Computed values

Q: What does r2SCAN+rVV10 give for an isolated slab with 6 metal-atom layers built from bulk ferroelectric Pca21 HfO2 in the (001) orientation (polar axis c, 1×2 cell, with 3 × (F⁻ added on the positive face and O replaced by F on the negative face) per 52 Å² cell) (remark: not checked against measurements; it may have no barrier to the lower form; only metastable)?
A: The mean cation Bader charge QB in cation layer 1 from the positively polarised surface is 2.65 e, the mean cation Bader charge QB in cation layer 2 from the positively polarised surface is 2.66 e, the mean cation Bader charge QB in cation layer 3 from the positively polarised surface is 2.66 e, the mean cation Bader charge QB in cation layer 4 from the positively polarised surface is 2.66 e, the mean cation Bader charge QB in cation layer 5 from the positively polarised surface is 2.65 e and the mean cation Bader charge QB in cation layer 6 from the positively polarised surface is 2.64 e.

Q: What does r2SCAN+rVV10 give for an isolated slab with 8 metal-atom layers built from bulk ferroelectric Pca21 Hf0.5Zr0.5O2 in the (101) orientation (polar axis c, Hf and Zr in alternate planes, with 1 H2O taken up on each face and 1 × (H⁺ taken off on the positive face and H⁺ added on the negative face) per 37 Å² cell) (remark: not checked against measurements)?
A: The mean cation Bader charge QB in cation layer 1 from the positively polarised surface is 2.61 e, the mean cation Bader charge QB in cation layer 2 from the positively polarised surface is 2.65 e, the mean cation Bader charge QB in cation layer 3 from the positively polarised surface is 2.68 e, the mean cation Bader charge QB in cation layer 4 from the positively polarised surface is 2.67 e, the mean cation Bader charge QB in cation layer 5 from the positively polarised surface is 2.67 e and the mean cation Bader charge QB in cation layer 6 from the positively polarised surface is 2.67 e.

Q: What does r2SCAN+rVV10 give for a vacuum-separated ZrO2 (100) slab containing 8 cation planes and constructed from the tetragonal structure (space group P42/nmc) (indexed on a 3.6 × 3.6 × 5.2 Å cell, at -1.5% biaxial strain, bare) (remark: not checked against measurements; the film left that phase as it relaxed, and what it became depends on the search)?
A: The layer-averaged cation Bader charge (cation layer 1 from the surface, mean of top and bottom) is 2.61 e, the layer-averaged cation Bader charge (cation layer 2 from the surface, mean of top and bottom) is 2.65 e, the layer-averaged cation Bader charge (cation layer 3 from the surface, mean of top and bottom) is 2.66 e and the layer-averaged cation Bader charge (cation layer 4 from the surface, mean of top and bottom) is 2.67 e.